[DFT (PBEsol)] InGa4P2As3 in Imm2, -3% uniaxial strain along [010], other dimensions held: directionally averaged hole effective mass (harmonic mean) = 0.295 m₀, strain energy per atom = 9.534 meV atom⁻¹, σ (uniaxial, tension positive) = -4.476 GPa
[DFT (PBEsol)] CaTiNb2O8 in #119: directionally averaged hole effective mass (harmonic mean) = 1.481 m₀, optical transition energy (median) = 6.169 eV
[AK13] Ca2GeSb2 in Cmc21: directionally averaged hole effective mass (harmonic mean) = 0.349 m₀
[hybrid DFT (HSE06)] Mg2SnZnO4 in P2/m, at 8 GPa (remark: doubtful): directionally averaged hole effective mass (harmonic mean) = 0.846 m₀
[DFT (LDA)] Sr2Ca4SeTe5 in #12: directionally averaged hole effective mass (harmonic mean) = 0.329 m₀
[DFT (r2SCAN)] Sc3InN4 in #15, +1.5% biaxial strain in the (001) plane: directionally averaged hole effective mass (harmonic mean) = 0.551 m₀, strain energy per atom = 7.199 meV atom⁻¹, average in-plane stress (σxx + σyy)/2 (tensile > 0) = 6.707 GPa
[DFT (PBEsol)] Ag2SbOF5 in Imm2 (remark: doubtful): directionally averaged hole effective mass (harmonic mean) = 8.448 m₀
[SG4] La2Zr2Se7 in #227 (remark: doubtful): directionally averaged hole effective mass (harmonic mean) = 0.230 m₀
[GLLB-SC] tungsten(VI) oxide in #221: directionally averaged hole effective mass (harmonic mean) = 2.095 m₀
[optB86b-vdW] Pb2CdS2Se in #44: directionally averaged hole effective mass (harmonic mean) = 0.235 m₀
[DFT (LDA)] Ba2PdSe in #166: directionally averaged hole effective mass (harmonic mean) = 0.283 m₀, isotropic shear modulus μ (Hill approximation) = 17.16 GPa, VRH Young's modulus = 45.17 GPa, single-crystal elastic constant C11 = 62.58 GPa, single-crystal elastic constant C12 = 25.13 GPa
[DFT (r2SCAN)] Hf2Ag2ZnF14 in C2/m, at 7.5 GPa (remark: doubtful): directionally averaged hole effective mass (harmonic mean) = 2.226 m₀
[DFT (r2SCAN)] Sr6AsP2At3 in #12, +1% uniaxial strain along [100] (remark: doubtful): directionally averaged hole effective mass (harmonic mean) = 0.835 m₀
[DFT (PBEsol)] BaCaHf2O6 in #25 (remark: doubtful): directionally averaged hole effective mass (harmonic mean) = 1.698 m₀
[PBEsol+D3] CS2 in Pbcn: directionally averaged hole effective mass (harmonic mean) = 1.540 m₀
[DFT (r2SCAN)] Ga2Al2As3Sb in #156: directionally averaged hole effective mass (harmonic mean) = 0.182 m₀, isotropic shear modulus μ (Hill approximation) = 41.54 GPa, VRH Young's modulus = 103.5 GPa, single-crystal elastic constant C11 = 129.0 GPa, single-crystal elastic constant C12 = 43.57 GPa